Computed values

When a regular Sn-Al bond with added 2 H near the interface of amorphous Al2O3 on SnO(001) (0.7 Å into the SnO from interface 1) is calculated with HSE06+D3(BJ) (remark: one site in one model; the passivant doesn't stay bonded at the defect; the defect moves or rebonds away from this site), the net spin magnetic moment in charge state +2 is 0.00 Bohr magnetons.
When [Ce(C<sub>6</sub>H<sub>5</sub>O<sub>7</sub>)(H<sub>2</sub>O)<sub>5</sub>]⁺(aq) (dodecahedral, singlet, ligand bound by 1 alcohol O and 2 carboxyl O, protonated at carboxyl O; ligand, in any protonation state: citrate) is calculated with B3LYP-D4/C-PCM with no outer waters, the r(O–H) for the most positive H is 0.971 Å, the ZPVE is 621.6 kJ mol⁻¹ and the CN(Ce) is 8.
When the reaction HCOOH* → CHOH* + O* on Mo(321) precovered with 3.6 N(CH3)2 per nm² (1.11 nm² cell) is calculated with harmonic transition-state theory on optB88-vdW//rev-vdW-DF2 (remark: the same calculation in rev-vdW-DF2 missed its lab check on clean surfaces' barriers; any barrier to entering the layer is left out), the log10(s<sub>r</sub>) at 300 °C, with s<sub>r</sub> the reactive sticking coefficient without blocking by the layer is 0.0.
When Cu at the coincidence interface of Ir(111) with Ti(0001) (most stable site, one solute atom per 1.02 nm², matched at 16:13 surface cells, rotated by 13.9°, Ti strained by 2.7% and 2.7%) is calculated with DFT (r2SCAN) (remark: an idealized interface, with no sites tried inside the Ti; the interface's composition is only metastable; a lower structure may exist), the nearest Ir neighbor distance of the Cu solute is 2.64 Å, the net atomic charge of the Cu solute (Bader) is 0.37 e, the Hirshfeld spin moment of the Cu solute is 0.00 Bohr magnetons and the Voronoi atomic volume of segregated Cu is 14.0 Å3.
We ran LAK with a full core hole on r²SCAN geometries on an O atom (neighbours Ga at 1.89 Å (which has 4 O), Zn at 2.11 Å (5 O), In at 2.19 Å (6 O), In at 2.43 Å (5 O)) in amorphous indium gallium zinc oxide with an atomic ratio of In:Ga:Zn = 2:3:1 (quenched sample no. 5, free of defects, convolved with a 1 eV broadening function, energies calibrated on the observed peak of ZnO) (remark: not checked against measurements; a learned potential made the glass) and found that its O K-edge σ<sub>abs</sub> at peak 1 of 3 is 0.87 Mb, its absolute height of the 2nd of 3 peaks in the oxygen K-edge absorption spectrum is 0.76 Mb and its O K-edge NEXAFS cross section at the 3rd of 3 maxima is 0.62 Mb.
When an O vacancy holding one H (charge 0; as H on metal; the missing O was bonded to 2 In and 2 Ga; nearest metals Ga at 1.7 Å, Ga at 2.3 Å, In at 2.4 Å, In at 2.6 Å and Ga at 3.6 Å) in indium gallium oxide (amorphous, 1 In per 2 Ga) is calculated with DFT (r2SCAN) (remark: not checked against measurements; a learned potential made the glass; it may ionize in a larger cell; this form is never the stable one in HSE06), the In, Ga and H hyperfine-induced ESR width (SD of the full spectrum about its centre) is 123.3 mT, the square root of the second central moment of the full EPR spectrum due to In, Ga and H hyperfine interactions without the nucleus contributing most is 27.8 mT and the spin participation ratio (as a fraction of a cell of about 180 atoms) is 0.030.
We ran HSE06 at r²SCAN's lattice on the P-F pair (PSi–FO) in hafnon (hafnium(IV) silicate) (q = -4, point group C1) and found that its d(P–O) at the defect is 1.659 Å and its average distance between the defect F atom and 2 neighboring Hf atoms is 2.125 Å.
We ran binary-encounter-Bethe (BEB) theory on G0W0 levels//ωB97X-D3(BJ) on gaseous WH6 (name: tungsten hexahydride) (remark: not checked against measurements) and found that its total ionisation cross section σ<sub>ion</sub> for 100 eV electrons is 8.30 Å², its total ionisation cross section σ<sub>ion</sub> for 200 eV electrons is 6.34 Å², its total ionisation cross section σ<sub>ion</sub> for 500 eV electrons is 3.62 Å² and its total ionisation cross section σ<sub>ion</sub> for 1000 eV electrons is 2.17 Å².
When the N-N pair (NO–NO) in m-zirconium(IV) oxide (charge +2, spin 1, on the O site with 3 Zr at a mean 2.09 Å and the O site with 3 Zr at a mean 2.09 Å, about C1 symmetry, nucleus: O with 3 Zr at 2.04 to 2.14 Å, 3.29 Å from the atom with the most spin) is calculated with hybrid DFT (HSE06) (remark: the ground state is unsure), the isotropic ¹⁷O HFCC is -3.51 MHz, the electron–nuclear dipolar coupling constant T for ¹⁷O (A∥ = A<sub>iso</sub> + 2T) is -1.91 MHz, the eQV_zz/h at the ¹⁷O nucleus is -0.70 MHz, the quadrupolar asymmetry parameter η<sub>Q</sub> is 0.58, the spin density integrated over the atom's Voronoi cell is 0.021 electrons and the spin-up minus spin-down s occupation in the atom's PAW sphere is 0.001 electrons.
We ran DFT (r2SCAN) on the (01-12) face of elemental magnesium (P6<sub>3</sub>/mmc) (16.9 Å slab cut with a step profile, in-plane cell lengths 3.17 and 15.06 Å, Mg lying 1.74 Å inward of the outermost atom) and found that its nearest-neighbor Mg-Mg distance is 3.111 Å.
When an uncharged 180° domain wall in an SnS-type monolayer of PbSnS2 (Sn and S above, Pb and S below) (started on a row with a lower metal, two walls per 6 cells) is calculated with r²SCAN+rVV10 (remark: not checked against measurements; the wall may be at a saddle, and functionals differ widely), the σ<sub>DW</sub> (negative if stripe domains are more stable) is 19.47 meV/Å and the maximum polar displacement within a domain as a fraction of the single-domain value is 0.92.
We ran ωB97X-D3(BJ) on the gas-phase ligand exchange AlH2(CH3) + BH3 → AlH3 + BH2CH3 and found that its d(Al–H) of the new bond in the first product is 1.59 Å, its Al-H Mayer BO (bond formed, product 1) is 0.95, its q_Al (Hirshfeld, product 1) is 0.49 e, its new B–C bond length in the second product is 1.56 Å, its MBO of the newly formed B–C bond in product 2 is 1.16 and its net charge on B in the second product from Hirshfeld population analysis is 0.18 e.
We ran r²SCAN+rVV10 on the reaction C2H5* + H* → C2H6(g) (recombinative desorption) at two bonded surface atoms (In-C2H5 and N-H) on otherwise unpassivated InN(10-10) surface (1.61 nm² simulation cell) and found that its d(C–H) at the TS (bond formed) is 1.39 Å, its d(In–C) at the TS (bond cleaved) is 2.46 Å, its d(N–H) at the TS (bond cleaved) is 1.42 Å and its lower bound on the imaginary frequency of the transition state is 1593 cm-1.
When the vacancy-Hf pair (VAl–HfAl) in 2H-aluminium nitride (charge +1, spin 3/2, about Cs symmetry, nucleus: Al with 4 N at 1.87 to 1.88 Å, 1.88 Å from the atom with the most spin, mean of 2 alike) is calculated with DD-PBE0 on HSE06 geometries (remark: the ground state is unsure), the ²⁷Al C<sub>Q</sub> is 2.97 MHz and the spin density integrated over the atom's Voronoi cell is 0.000 electrons.
When the abstraction Ta(CH<sub>3</sub>)<sub>3</sub>Cl<sub>2</sub>(g) + Br(g) → Ta(CH<sub>2</sub>)(CH<sub>3</sub>)<sub>2</sub>Cl<sub>2</sub>(g) + HBr(g) is calculated with transition-state theory with Eckart tunneling on ωB97M-V//ωB97X-D3(BJ) (remark: not checked against measurements), the log10 k at 100 °C (high-pressure limit, k in cm³ molecule⁻¹ s⁻¹) is -17.7, the log10 k at 200 °C (high-pressure limit, k in cm³ molecule⁻¹ s⁻¹) is -16.3, the log10 k at 300 °C (high-pressure limit, k in cm³ molecule⁻¹ s⁻¹) is -15.3 and the log10 k at 400 °C (high-pressure limit, k in cm³ molecule⁻¹ s⁻¹) is -14.6.
We ran optB86b-vdW on r²SCAN geometries on Na on Ni's site in Ni3Si (Pm-3m) (remark: not checked against measurements) and found that its Na impurity formation energy, referenced to bulk Na and bulk Ni is 2.88 eV.
We ran HSE06 ΔSCF on r²SCAN+rVV10 geometries on a surface Zn atom (bonded to 3 O, and to Cl of the adsorbate; 1.1 Å below the adsorbate-free surface's top heavy atom; one of 3 alike) beside reacted SiMe3Cl (split into C3H9FSi (with F from the slab, with no bond to the surface) and Cl (on Zn)) on fluorinated wurtzite ZnO(0001), with 5.6 bridging F per nm² (coverage 0.92 per nm²) (remark: its lab check passed, but had no case like this; the slab has an unscreened polarization field; the slab's own field lowers the top's lines by roughly 0.2 eV against the substrate's; other products may be lower) and found that its Zn 2p3/2 binding energy shift relative to the substrate peak is 0.62 eV.
When one impact of a neutral 50 eV Ar atom on SiO<sub>2</sub> α-quartz (0001) with 9.7 geminal Si–OH per nm², following replacement of 6.3 OH per nm² with Cl (normal incidence, impact parameters 1.52 Å to Cl (0.7 Å above the surface) and 1.33 Å to O (2.2 Å below), slab at 0 K, depth measured from the topmost host atom, positive inward) is calculated with r²SCAN molecular dynamics (remark: the total energy wasn't well conserved; one trajectory, not a mean), the ΔE<sub>pot</sub>(t = 27 fs) is 6.95 eV, the ΔE<sub>pot</sub>(t = 31.9 fs) is 6.33 eV, the ΔE<sub>pot</sub>(t = 41.8 fs) is 12.53 eV, the ΔE<sub>pot</sub>(t = 49.9 fs) is 11.98 eV, the ΔE<sub>pot</sub>(t = 104.9 fs) is 27.79 eV and the ΔE<sub>pot</sub>(t = 278.9 fs) is 17.74 eV.
We ran LAK on r²SCAN geometries on an In atom (bonded to 5 O and 1 H; to 6 O without the defect; 2.17 Å from the defect) at an O vacancy holding two H (charge +2; as one H on metal and a hydroxyl; the missing O was bonded to 2 In and 1 Ga; nearest metals Ga at 1.9 Å, In at 2.2 Å, In at 2.2 Å, In at 3.4 Å and In at 3.7 Å) in indium gallium oxide (amorphous, 2 In per 1 Ga) (remark: such values missed their lab check, which had only other elements; a learned potential made the glass) and found that its C_Q (e²qQ/h) of ¹¹⁵In is -329 MHz.
When the second transition state for Si–O bond cleavage in the SiO<sub>2</sub> cluster model Si(OSiH<sub>3</sub>)(OH)<sub>2</sub>-OH by H<sub>3</sub>PO<sub>4</sub> and H<sub>3</sub>O⁺ in aqueous solution (3 further explicit waters, etchant at 1 mol/L, its parts already together, associative path; at this point: Si-O breaks) is calculated with ωB97M-V/SMD//B3LYP-D4, the Wiberg bond index (WBI) for the Si-O bond to the departing group is 0.20, the intrinsic atomic orbital (IAO) charge on the Si center is 1.92 e and the IAO charge on the leaving O is -0.73 e.
When the first transition state in the aqueous cleavage of the Si-O bond of SiF3-OSi(OH)3 (a cluster model of SiO2) by water (4 further explicit waters, in pure water, associative path; at this point: Si-O forms) is calculated with ωB97M-V/SMD//B3LYP-D4 (remark: the vibrations don't confirm a saddle), the Wiberg bond index (WBI) for the Si-O bond to the departing group is 0.77, the intrinsic atomic orbital (IAO) charge on the Si center is 2.10 e, the IAO charge on the leaving O is -1.02 e and the Wiberg bond index of the forming Si–O bond is 0.18.
We ran hybrid DFT (HSE06) on interstitial O near the a-Al<sub>2</sub>O<sub>3</sub>/a-InGaZn<sub>4</sub>O<sub>7</sub> interface (0.7 Å into the amorphous Al2O3 from interface 1, bonded to 1 Al + 3 Zn at charge +1, bonded to 1 Al + 1 Ga + 1 Zn at charge -2) (remark: one site in one model) and found that its net spin magnetic moment in charge state -2 is 0.00 Bohr magnetons, its d<sub>min</sub> of the O atom (bond to Ga, q = -2) is 1.779 Å and its IAO atomic charge of O for the defect in charge state -2 is -0.97 e.
When HfO<sub>2</sub>:Lu (6.25 cat%) in the monoclinic P21/c phase with compensating V_O on 1.56% of sites (epitaxial constraint: polar phase (001), biaxial strain +2%, orientation of lowest energy for this phase, 1 SQS, Hf<sub>30</sub>Lu<sub>2</sub>O<sub>63</sub>) is calculated with r²SCAN+rVV10, the mean Born charge of lutetium is 3.78 e, the mean Born charge of hafnium is 5.11 e and the mean Born charge of oxygen is -2.55 e.
When hydrolytic cleavage of the Si-O linkage of Si(CF<sub>3</sub>)(OH)<sub>2</sub>-OSiH<sub>3</sub> by H<sub>3</sub>O⁺(aq) (cluster model, low-k film or silane monolayer) (3 added explicit waters, c(etchant) = 1 mol/L, along the associative path) is calculated with r²SCAN-D4/SMD//B3LYP-D4 (remark: this method missed its lab check; probably too high, as the hydronium must stay beside the bond), the relative free energy of the product complex (PC) at 25 °C, with the sum of the isolated reactants set to zero is 50.3 kJ mol⁻¹.
When the Te-Si pair (TeAs–SiAl) in zincblende aluminium arsenide (F-43m) (charge state 0, C_3v symmetry) is calculated with RPBE at r²SCAN's lattice, the Si–As separation averaged over 3 neighbours of the defect's silicon atom (64-site supercell, single-k-point sampling) is 2.416 Å.
When a Si atom (bonded to 4 O at 1.58 to 1.81 Å; 3.9 Å from the defect's centre; 3.0 Å into the amorphous SiO2 from the interface) at an O vacancy (charge +1; spin moment 1 μB; 4.6 Å into the amorphous SiO2 from the interface) in a stack of SiO<sub>2</sub> on (1-100) 4H-SiC is calculated with PBEsol ΔSCF on HSE06 geometries (remark: atoms' shifts narrowly missed their lab check; one small model of the interface; the mean of any spin-split line; atoms move off their sites; the frozen core made Si's shifts 12% too large in test molecules; not converged with the cell's size), the change in the same atom's Si 2p binding energy on introducing the defect is 0.73 eV.
When the second intermediate in the aqueous cleavage of the Si-O bond of SiF3-OTi(OH)3 (a cluster model of a silicate of Ti) by HF (3 further explicit waters, etchant at 1 mol/L, associative path; at this point: adduct) is calculated with ωB97M-V/SMD//B3LYP-D4, the Wiberg bond index (WBI) for the Si-O bond to the departing group is 0.70, the intrinsic atomic orbital (IAO) charge on the Si center is 2.05 e and the IAO charge on the leaving O is -0.90 e.
We ran r²SCAN-D4//ωB97X-D3(BJ) on the gas-phase ligand exchange Ti(N(CH3)2)3Cp + AlH3 → TiH(N(CH3)2)3 + AlH2Cp (remark: not checked against measurements) and found that its enthalpy of reaction at 298 K is 57.5 kJ mol⁻¹.
When the transition state for the protolysis reaction Ga(C<sub>2</sub>H<sub>5</sub>)<sub>3</sub> + CH<sub>3</sub>C(O)OH → Ga(CH<sub>3</sub>C(O)O)(C<sub>2</sub>H<sub>5</sub>)<sub>2</sub> + C<sub>2</sub>H<sub>6</sub> in the gas phase (on the singlet surface) is calculated with ωB97X-D3(BJ), the magnitude of the imaginary vibrational frequency is 1188 cm-1 and the Hirshfeld partial charge summed over the first reactant's atoms is 0.01 e.
We ran RPBE//rev-vdW-DF2 on the dissociation of Si<sub>3</sub>H<sub>8</sub>* into SiH<sub>3</sub>SiHSiH<sub>3</sub>* and H* on the Si-terminated (112) surface of tetragonal WSi<sub>2</sub> precovered with 9.6 Si/nm² (periodic surface cell of 1.24 square nanometres) and found that its transition-state energy relative to the gas-phase reactant is 0.94 eV.
When a shorted capacitor of wurtzite Al0.67Sc0.33N (0001) between Mo(110) electrodes (8 cation planes thick, ordered alloy with zigzag chains of the rarer cation, bcc Mo strained to fit the film, abrupt single-domain model, polarized from bottom to top, with one N vacancy in the layer of cation plane 4 from the bottom, one per 83 Å², neutral cell) is calculated with r²SCAN+rVV10 (remark: not checked against measurements), the vacancy creation energy referred to N<sub>2</sub> at 0 K, with no correction is 4.77 eV, the number of electrons donated by the defect to the bottom electrode's own atoms (Bader analysis) is 0.24 and the electron donation from the defect to the top electrode (TE) atoms by Bader partitioning is 0.03.
We ran DFT (r2SCAN) on the Zr-Hf pair (ZrAl–HfAl) in α-aluminum(III) oxide (R-3c) (charge state -2) (remark: such values missed their lab check, which had only other elements) and found that its initial-state shift in Al 2p core-electron binding energy (ΔCEBE) from its perfect-crystal value, for a single atom 2.6 Å from the defect center is -1.04 eV, its initial-state shift in Al 2p core-electron binding energy (ΔCEBE) from its perfect-crystal value, for a single atom 2.9 Å from the defect center is -0.81 eV, its initial-state shift in Al 2p core-electron binding energy (ΔCEBE) from its perfect-crystal value, for a single atom 3.0 Å from the defect center is -0.94 eV and its initial-state shift in Al 2p core-electron binding energy (ΔCEBE) from its perfect-crystal value, for a single atom 3.7 Å from the defect center is -0.90 eV.